[DFT-PBEsol] ordered Sc2Se1.5S0.5Te in C2, +2% biaxial strain in the (010) plane (remark: without LO-TO splitting): highest optical phonon frequency at Γ = 286 cm-1
[PET-OMAD-S (machine-learned potential)] In4N2PAs in Pm, +2.25% shear strain between [010] and [001] (remark: without LO-TO splitting): highest optical phonon frequency at Γ = 485 cm-1
[DFT-r2SCAN] Sr2AgSb in R-3m (remark: without LO-TO splitting): highest optical phonon frequency at Γ = 117 cm-1
[DFT-PBEsol] Ag2ZnSnSTe3 in Cm (remark: without LO-TO splitting): highest optical phonon frequency at Γ = 279 cm-1
[DFT-PBEsol] CaBe2As2 in P-3m1 (remark: without LO-TO splitting): highest optical phonon frequency at Γ = 469 cm-1
[SevenNet-l3i5 (machine-learned potential)] Ta5Re in P4/mmm (remark: without LO-TO splitting): highest optical phonon frequency at Γ = 161 cm-1
[DFT-r2SCAN] SrTiF5 in C2/c, at 3 GPa (remark: without LO-TO splitting): highest optical phonon frequency at Γ = 597 cm-1
[MACE-MPA-0 (machine-learned potential)] W2AlSb3 in P-4m2 (remark: without LO-TO splitting): highest optical phonon frequency at Γ = 305 cm-1
[HISS] Fr2MoOI5 in I4mm (remark: not the ground state; without LO-TO splitting): highest optical phonon frequency at Γ = 1064 cm-1
[DFT (LDA)] CaLaAgCu in F-43m (remark: without LO-TO splitting): highest optical phonon frequency at Γ = 176 cm-1
[DFT-HSE06] CrB-type ScSi, -2% uniaxial strain along [010] (remark: without LO-TO splitting): highest optical phonon frequency at Γ = 409 cm-1
[DFT-r2SCAN] AgTaCl6 in R-3, +1.5% biaxial strain in the (0001) plane, other dimensions held (remark: without LO-TO splitting): highest optical phonon frequency at Γ = 374 cm-1
[SevenNet-l3i5+D3(BJ) (machine-learned potential)] InBN2 in P-4m2 (remark: without LO-TO splitting): highest optical phonon frequency at Γ = 845 cm-1
[DFT-r2SCAN] CsScS2 in P6_3/mmc, at 3 GPa (remark: without LO-TO splitting): highest optical phonon frequency at Γ = 381 cm-1
[DFT-PBEsol] ordered Cd0.5Zn0.5SnSb2 in I-4 (remark: without LO-TO splitting): highest optical phonon frequency at Γ = 189 cm-1
[DFT-PBEsol] Ca2BiSb2 in Immm (remark: without LO-TO splitting): highest optical phonon frequency at Γ = 184 cm-1
[DFT-PBEsol] Na2RhO2F in P-3m1 (remark: without LO-TO splitting): highest optical phonon frequency at Γ = 511 cm-1
[DFT-PBEsol] CoNiTe2O2 in P4mm, +2.4% biaxial strain in the (001) plane, other dimensions held (remark: without LO-TO splitting): highest optical phonon frequency at Γ = 510 cm-1
[MACE-MPA-0 (machine-learned potential)] Nb7Au in P4/mmm, at 4 GPa (remark: without LO-TO splitting): highest optical phonon frequency at Γ = 222 cm-1
[SevenNet-0 (machine-learned potential)] CaGa3Al in I4mm (remark: without LO-TO splitting): highest optical phonon frequency at Γ = 295 cm-1
[DFT-PBEsol] SnAgGe in F-43m, on the lattice of SnPtGe (remark: without LO-TO splitting): highest optical phonon frequency at Γ = 167 cm-1
[DFT-r2SCAN] InPS3Se in P1, +3% uniaxial strain along [001] (remark: without LO-TO splitting): highest optical phonon frequency at Γ = 539 cm-1
[r²SCAN+D3(BJ)] ZrPt3S8 in P-3m1 (remark: without LO-TO splitting): highest optical phonon frequency at Γ = 350 cm-1
[DFT (LDA)] TiTe2 in R-3m (remark: without LO-TO splitting): highest optical phonon frequency at Γ = 276 cm-1